{"formula": "clean copper (111) surface", "case": "ordered monolayer of the carboxylic acid C11H5F17O2 (R-COOH → RCOO* + ½ H2, R = 1H,1H,2H,2H-perfluorodecyl), 2.6 × 10¹⁴ molecules/cm², 1 per cell", "xc": "optB88-vdW on rev-vdW-DF2 geometries", "remark": "this kind of calculation missed its lab check; such changes were mostly too negative; noisy by about 0.05 eV", "change in work function on coating [eV]": -0.10}
{"formula": "a-InGaZnO (In:Ga:Zn = 3:1:2)", "case": "Ga atom (bonded to 4 O at 1.81 to 1.90 Å), sample 6, generated by quenching, no defect introduced", "xc": "LAK on r2SCAN geometries", "remark": "such values missed their lab check; a learned potential made the glass", "quadrupole coupling C_Q of ⁷¹Ga [MHz]": -16.0}
{"formula": "P_N at the 180° (21-30) domain wall in wurtzite AlN", "case": "IDB* inversion domain boundary, kinks every 2½ unit cells, wall step by motion of these kinks, defect charge 0, 1 defect per 82 Å² of wall", "xc": "PBEsol on r2SCAN+rVV10 geometries", "remark": "not checked against measurements", "barrier for the wall to step through the defect (easier direction) [eV]": 0.743, "barrier for the wall to step through the defect (harder direction) [eV]": 0.759, "highest overall climb for the wall to pass the defect (easier direction) [eV]": 1.147, "highest overall climb for the wall to pass the defect (harder direction) [eV]": 1.186, "barrier for the same area of wall without the defect [eV]": 0.940}
{"formula": "Si₂H₆ on hydroxyl-covered rutile SnO₂ (110) with μ1-OH and bridging OH densities of 4.7 and 4.7 nm⁻², respectively", "case": "coverage 0.78 per nm², reacted: split into 2 × SiH3 (on O), 1 Si-Si bond opened", "xc": "rev-vdW-DF2//r2SCAN+rVV10", "remark": "not checked against measurements; electrons probably enter the slab's conduction band, so it's sensitive to the cell and method; depends on the slab's thickness; other products may be lower", "reactive adsorption energy from the gas (negative if exothermic) [eV]": -1.77}
{"formula": "gaseous Al(tBu)2", "case": "name: bis(tert-butyl)aluminium", "xc": "ωB97M-V//ωB97X-D3(BJ)", "remark": "not checked against measurements", "vertical ionization energy [eV]": 6.40, "vertical electron affinity [eV]": 0.80, "adiabatic electron affinity [eV]": 1.15, "anion vertical detachment energy [eV]": 1.40}
{"formula": "a-HfO₂ with an OH site density of 6.7 sites/nm²", "case": "reaction O-H* + HfCp(NMe2)3 → O-Hf(C5H5)(NMe2)2* + HNMe2 (HfCp(NMe2)3 = (cyclopentadienyl)tris(dimethylamido)hafnium) at a full inhibitor layer of butyl(dimethylamino)dimethylsilane (bound by SiMe2(nBu)(NMe2) + H* → SiC6H15* + C2H7N; 2.5 per nm²), less one molecule per cell,, 1.19 nm² slab cell, gas phase at 10 Pa", "xc": "transition-state theory on r2SCAN+rVV10", "remark": "not checked against measurements; one patch of a glass that a learned potential made; with estimated vibrations", "log10 of the net rate per site in s⁻¹, ignoring competing reactions (150 °C)": -6.3, "log10 of the net rate per site in s⁻¹, ignoring competing reactions (250 °C)": -6.2, "log10 of the net rate per site in s⁻¹, ignoring competing reactions (350 °C)": -6.2}
{"formula": "a-InGaZnO (In:Ga:Zn = 1:1:2)", "case": "O atom (bonded to 1 Ga and 2 Zn; 2.78 Å from the defect) at an O vacancy holding two H (charge +2; as one H on metal and a hydroxyl; the missing O was bonded to 2 In and 2 Zn; nearest metals Zn at 1.8 Å, In at 2.1 Å, In at 2.4 Å, Zn at 3.0 Å and Ga at 3.4 Å)", "xc": "r2SCAN meta-GGA", "remark": "such values missed their lab check; a learned potential made the glass", "quadrupole coupling C_Q of ¹⁷O [MHz]": 4.95, "field-gradient asymmetry η": 0.47}
{"formula": "cubic magnesium oxide", "sg": "#225", "case": "phosphorus replacing oxygen (P(O)), charge +2, spin 1/2, about C2 symmetry, nucleus: P with 1 O at 1.74 Å and 4 Mg at 2.24 to 2.41 Å, part of the defect and with the most spin", "xc": "r2SCAN on HSE06 geometries", "remark": "this charge is never the stable one; the isotropic part lacks core polarization", "isotropic ³¹P hyperfine coupling a [MHz]": 177, "axial ³¹P hyperfine coupling b (A∥ = a + 2b) [MHz]": 256}
{"formula": "wurtzite AlN containing 25 at.% scandium relative to total cations", "case": "(0001) epitaxial film, 0% biaxial strain, alloy modeled by one Al₃₆Sc₁₂N₄₈ SQS", "xc": "r2SCAN+rVV10", "mean Born effective charge of Al (perpendicular to c) [e]": 2.61, "mean Born effective charge of Al (along c) [e]": 2.73, "mean Born effective charge of Sc (perpendicular to c) [e]": 2.98, "mean Born effective charge of Sc (along c) [e]": 3.24, "mean Born effective charge of N (perpendicular to c) [e]": -2.70, "mean Born effective charge of N (along c) [e]": -2.86}
{"formula": "ionizing electron–Hf(SiH₃)Cl₃ collision producing HfCl₃ + SiH₃⁺ + 2e in the gas phase", "xc": "PBE0-D3(BJ)//ωB97X-D3(BJ)", "remark": "not checked against measurements", "thermochemical threshold energy at 0 K [eV]": 10.84}
{"formula": "F-43m InP host with sulfur incorporated at 3.7% of the phosphorus lattice positions (7.3×10²⁰ cm⁻³)", "case": "periodic dopant array, charge state q = 0, cell fixed to the undoped r2SCAN+rVV10 lattice, no SOC", "xc": "HSE06 on r2SCAN geometries", "remark": "this method missed its lab check", "rise of the absorption edge (undoped host with as many electrons in rigid bands) [eV]": 1.114, "optical effective mass (undoped host with as many electrons in rigid bands) [m_e]": 0.273, "unscreened plasma energy (undoped host with as many electrons in rigid bands) [eV]": 1.92}
{"formula": "aqueous cleavage of the Ge-O bond of Ge(GeH3)3-OH (a cluster model of germanium) by H2O2 (keeping its O-O bond)", "case": "with 3 extra explicit water molecules and 1 M etchant, via an associative route", "xc": "B3LYP-D4/C-PCM", "remark": "this method missed its lab check", "Gibbs energy rise at 25 °C (between the two points that set ωB97M-V's barrier) [kJ/mol]": 101.0}
{"formula": "CuAu-ordered Ga₀.₅Al₀.₅As", "sg": "#115", "case": "yttrium replacing aluminum (Y(Al)), ordered phase of the alloy", "xc": "DD-RSH-CAM", "distance from the Y atom to its nearest neighbour, As (charge 0) [Å]": 2.72, "displacement of the Y atom from the lattice site (charge 0) [Å]": 0.03}
{"formula": "fluorine atom in an interstitial hole at the Σ5 (210)[001] symmetric tilt coincidence-site-lattice boundary in CsCl-structure RuAl", "case": "Γ = 1/1.19 atoms/nm²", "xc": "RPBE", "remark": "not checked against measurements", "segregation energy from an interstitial site in bulk RuAl (negative if bound) (most stable site) [eV]": -1.83}
{"formula": "NO adsorbed on the Rh(111) surface", "xc": "RPBE//rev-vdW-DF2", "remark": "the same calculation in rev-vdW-DF2 missed its lab check", "adsorption energy (negative if bound) [eV]": -2.01, "formation energy (against NH3(g), H2O(g) and H2(g)) [eV]": 2.09}
{"formula": "CH₂NH_ads → CH₂N_ads + H_ads on silicon-terminated Mo₅Si₃(110)", "xc": "r2SCAN+rVV10//rev-vdW-DF2", "remark": "the same calculation in rev-vdW-DF2 missed its lab check", "activation barrier from the adsorbed reactant [eV]": 1.58, "energy of the transition state relative to the gas-phase reactant [eV]": -0.85}